compound & case & theory & remark & standard Gibbs energy change at 25 °C [kJ/mol] \\
\hline
aqueous conversion of [Ta(O2)(OH)3(H2O)2] (distorted pentagonal bipyramidal, singlet, ligand bound by 2 O) to [Ta(O2)(OH)3(H2O)] (octahedral, singlet, ligand bound by 2 O) & balanced by liquid water; ligand, in any protonation state: peroxide & PBE0-D3(BJ)/SMD//B3LYP-D4 with no outer waters & not checked against measurements & 6.0 \\
aqueous conversion of [MoO3F2(H2O)]²⁻ (octahedral, singlet) to [MoO3F2]²⁻ (trigonal bipyramidal, singlet) & equation balanced using liquid H2O & ωB97M-V/SMD//B3LYP-D4 with 12 explicit outer waters and a learned potential's vibrations & not checked against measurements; unsure by about 10 kJ/mol & 19.0 \\
change from octahedral [SnCl2(OH)2(H2O)2] (S = 0) to trigonal bipyramidal [SnCl2(OH)2(H2O)] (S = 0) in aqueous medium & equation balanced using liquid H2O & ωB97M-V/SMD//B3LYP-D4 with no outer waters & not checked against measurements & 9.1 \\
aqueous conversion of [FeF3(OH)(H2O)2]⁻ (distorted octahedral, sextet) to [FeF3(OH)(H2O)]⁻ (trigonal bipyramidal, sextet) & equation balanced using liquid H2O & ωB97M-V/SMD//B3LYP-D4 with no outer waters & not checked against measurements & -7.4 \\
aqueous conversion of [Ce(HPO4)(H2O)8]⁺ (tricapped trigonal prismatic, doublet, ligand bound by 1 phosphoryl O, protonated at phosphoryl O) to [Ce(HPO4)(H2O)6]⁺ (capped trigonal prismatic, doublet, ligand bound by 1 phosphoryl O, protonated at phosphoryl O) & balanced by liquid water; ligand, in any protonation state: phosphate & PBE0-D3(BJ)/SMD//B3LYP-D4 with no outer waters & not checked against measurements & 1.3 \\
the aqueous conversion of [Y(C2H5O7P2)(OH)(H2O)6]⁻ (dodecahedral, singlet, ligand bound by 1 phosphoryl O, protonated at alcohol O and phosphoryl O) to [Y(C2H5O7P2)(OH)(H2O)4]⁻ (dodecahedral, singlet, ligand bound by 3 phosphoryl O, protonated at alcohol O and phosphoryl O) & balanced by liquid water; ligand, in any protonation state: 1-hydroxyethane-1,1-diphosphonate & LC-ωPBE-D3(BJ)/SMD//B3LYP-D4 with no outer waters & not checked against measurements & -24.5 \\
aqueous conversion of [Al(C4H5O6)(H2O)4]²⁺ (octahedral, singlet, ligand bound by 1 alcohol OH and 1 carboxyl O, protonated at alcohol O, carboxyl O and coordinated alcohol O) to [Al(C4H5O6)(H2O)5]²⁺ (octahedral, singlet, ligand bound by 1 carboxyl O, protonated at alcohol O ×2 and carboxyl O) & balanced by liquid water; ligand, in any protonation state: L-tartrate & PBE0-D3(BJ)/SMD//B3LYP-D4 with no outer waters & not checked against measurements & -2.4 \\
aqueous conversion of [B(HPO4)(OH)2]⁻ (trigonal planar, singlet, ligand bound by 1 phosphoryl O, protonated at phosphoryl O) to [B(HPO4)(OH)2(H2O)]⁻ (tetrahedral, singlet, ligand bound by 1 phosphoryl O, protonated at phosphoryl O) & balanced by liquid water; ligand, in any protonation state: phosphate & r2SCAN-D4/SMD//B3LYP-D4 with no outer waters & not checked against measurements & 29.2 \\
aqueous conversion of [Sn(HO2)2(OH)2(H2O)2] (octahedral, singlet, ligand bound by 2 O, protonated at O ×2) to [Sn(HO2)2(OH)2(H2O)] (trigonal bipyramidal, singlet, ligand bound by 2 O, protonated at O ×2) & balanced by liquid water; ligand, in any protonation state: peroxide & r2SCAN-D4/SMD//B3LYP-D4 with no outer waters & not checked against measurements & 17.8 \\
aqueous conversion of [Sn(CH3N5)(OH)(H2O)2]⁺ (distorted seesaw, singlet, ligand bound by 1 ring N, protonated at ring N) to [Sn(CH3N5)(OH)(H2O)]⁺ (trigonal pyramidal, singlet, ligand bound by 1 ring N, protonated at ring N) & balanced by liquid water; ligand, in any protonation state: 5-aminotetrazolate & r2SCAN-D4/SMD//B3LYP-D4 with no outer waters & not checked against measurements & -0.4 \\
the aqueous conversion of [Ni(C4H13N3)(H2O)3]²⁺ (octahedral, triplet, ligand bound by 3 amine N) to [Ni(C4H13N3)(H2O)2]²⁺ (square pyramidal, triplet, ligand bound by 3 amine N) & balanced by liquid water; ligand, in any protonation state: diethylenetriamine & LC-ωPBE-D3(BJ)/SMD//B3LYP-D4 with no outer waters & not checked against measurements & 8.2 \\
aqueous conversion of [Fe(C3H4N2)(OH)(H2O)4]⁺ (octahedral, quintet, ligand bound by 1 ring N, protonated at ring N) to [Fe(C3H4N2)(OH)(H2O)2]⁺ (tetrahedral, quintet, ligand bound by 1 ring N, protonated at ring N) & balanced by liquid water; ligand, in any protonation state: imidazole & ωB97M-V/SMD//B3LYP-D4 with no outer waters & not checked against measurements & 0.9 \\
aqueous conversion of [Cu(NO3)(H2O)3] (tetrahedral, singlet, ligand bound by 1 O) to [Cu(NO3)(H2O)] (linear, singlet, ligand bound by 1 O) & balanced by liquid water; ligand, in any protonation state: nitrate & r2SCAN-D4/SMD//B3LYP-D4 with no outer waters & not checked against measurements & -7.1 \\
the aqueous conversion of [Si(C2H3NO2)(OH)3]⁻ (trigonal bipyramidal, singlet, ligand bound by 1 O on N and 1 carbonyl O) to [Si(C2H4NO2)(OH)4]⁻ (trigonal bipyramidal, singlet, ligand bound by 1 O on N, protonated at amide N) & balanced by liquid water; ligand, in any protonation state: acetohydroxamate & r2SCAN-D4/SMD//B3LYP-D4 with no outer waters & not checked against measurements & 15.2 \\
aqueous conversion of [ZrF(OH)(H2O)6]²⁺ (dodecahedral, singlet) to [ZrF(OH)(H2O)5]²⁺ (pentagonal bipyramidal, singlet) & equation balanced using liquid H2O & ωB97M-V/SMD//B3LYP-D4 with no outer waters & not checked against measurements & -9.0 \\
aqueous conversion of [Sc(C5H7O2)(H2O)5]²⁺ (capped trigonal prismatic, singlet, ligand bound by 2 carbonyl O) to [Sc(C5H7O2)(H2O)4]²⁺ (octahedral, singlet, ligand bound by 2 carbonyl O) & balanced by liquid water; ligand, in any protonation state: acetylacetonate & PBE0-D3(BJ)/SMD//B3LYP-D4 with no outer waters & not checked against measurements & -7.9 \\
aqueous conversion of [WO2(C2HO4)(C2H2O4)(OH)(H2O)] (distorted octahedral, singlet, ligand bound by 2 carboxyl O, protonated at carboxyl O ×3) to [WO2(C2HO4)2(H2O)] (octahedral, singlet, ligand bound by 3 carboxyl O, protonated at carboxyl O ×2) & balanced by liquid water; ligand, in any protonation state: oxalate & PBE0-D3(BJ)/SMD//B3LYP-D4 with no outer waters & not checked against measurements & -5.2 \\
the aqueous conversion of [VO2(H2PO4)(H2O)3] (octahedral, singlet, ligand bound by 1 phosphoryl O, protonated at phosphoryl O ×2) to [VO(H2PO4)(OH)2] (tetrahedral, singlet, ligand bound by 1 phosphoryl O, protonated at phosphoryl O ×2) & balanced by liquid water; ligand, in any protonation state: phosphate & ωB97M-V/SMD//B3LYP-D4 with 12 explicit outer waters and a learned potential's vibrations & not checked against measurements; unsure by about 10 kJ/mol & 8.0 \\
aqueous conversion of [TaF(OH)5]⁻ (octahedral, singlet) to [TaOF(OH)3(H2O)]⁻ (octahedral, singlet) & equation balanced using liquid H2O & ωB97M-V/SMD//B3LYP-D4 with 12 explicit outer waters and a learned potential's vibrations & not checked against measurements; unsure by about 10 kJ/mol & 0.0 \\
formation of trigonal bipyramidal [NbOCl(OH)2(H2O)] (singlet) from distorted octahedral [NbOCl(OH)2(H2O)2] (singlet) in water & equation balanced using liquid H2O & PBE0-D3(BJ)/SMD//B3LYP-D4 with no outer waters & not checked against measurements & 13.2 \\
aqueous conversion of [Ag(NH2OH)2(H2O)]⁺ (T-shaped, singlet, ligand bound by 2 amine N, protonated at O on N ×2) to [Ag(NH2OH)2]⁺ (linear, singlet, ligand bound by 2 amine N, protonated at O on N ×2) & balanced by liquid water; ligand, in any protonation state: hydroxylamine & PBE0-D3(BJ)/SMD//B3LYP-D4 with no outer waters & not checked against measurements & -0.6 \\
aqueous conversion of [In(C7H6N2)(OH)(H2O)4]²⁺ (octahedral, singlet, ligand bound by 1 ring N, protonated at ring N) to [In(C7H6N2)(OH)(H2O)3]²⁺ (trigonal bipyramidal, singlet, ligand bound by 1 ring N, protonated at ring N) & balanced by liquid water; ligand, in any protonation state: benzimidazole & ωB97M-V/SMD//B3LYP-D4 with no outer waters & not checked against measurements & 18.3 \\
aqueous conversion of [Cd(C2H4NO2)(H2O)4]⁺ (octahedral, singlet, ligand bound by 1 amine N and 1 carboxyl O) to [Cd(C2H4NO2)(H2O)3]⁺ (trigonal bipyramidal, singlet, ligand bound by 1 amine N and 1 carboxyl O) & balanced by liquid water; ligand, in any protonation state: glycinate & ωB97M-V/SMD//B3LYP-D4 with no outer waters & not checked against measurements & 6.7 \\
aqueous conversion of [Co(NH3)3(H2O)3]²⁺ (octahedral, quartet) to [Co(NH3)3(H2O)3]²⁺ (octahedral, doublet) & - & PBE0-D3(BJ)/SMD//B3LYP-D4 with no outer waters & not checked against measurements & 46.4 \\